Computed values

| crystal | symmetry | system | functional | result |
|---|---|---|---|---|
| La4IrRh3Au2 | Cm | +1.5% uniaxial strain along [100] | HISS+SOC | density of states within about 0.2 eV of the Fermi energy 0.463 states/eV per atom |
| Ga4NP2As | #156 | - | r2SCAN | density of states within about 0.2 eV of the Fermi energy 0.046 states/eV per atom |
| Ti2GaC | R3m | +1% uniaxial strain along [1-100] | r²SCAN+SOC | density of states within about 0.2 eV of the Fermi energy 0.293 states/eV per atom; average vF 4.770 10⁵ m/s |
| Fe2CoMn3Ni2 | R3m | - | r2SCAN | density of states within about 0.2 eV of the Fermi energy 0.797 states/eV per atom; spin polarisation in the vicinity of the Fermi level -61.18 %; highest spin moment of any atom 3.697 μB |
| Na4Ga3Ge | Pmm2 | - | vdW-DF2 | density of states within about 0.2 eV of the Fermi energy 0.421 states/eV per atom |
| ZnNi5 | #189 | - | r2SCAN | density of states within about 0.2 eV of the Fermi energy 1.282 states/eV per atom; spin polarisation in the vicinity of the Fermi level -71.00 %; highest spin moment of any atom 0.621 μB; relative total energy (Cmmm phase taken as zero) 35.19 meV per atom |
| SnMoSe4 | #8 | pressurized to 2 GPa | LDA | density of states within about 0.2 eV of the Fermi energy 0.370 states/eV per atom |
| ZrFeCo4 | #216 | (001)-plane biaxial strain: -1.2% | r2SCAN | density of states within about 0.2 eV of the Fermi energy 0.745 states/eV per atom; spin polarisation in the vicinity of the Fermi level -45.38 %; highest spin moment of any atom 3.102 μB; local orbital moment on the most magnetic species 0.072 μB; energy difference ΔE with respect to the unstrained lattice 2.125 meV per atom; mean in-plane normal stress in the tension-positive convention -2.264 GPa |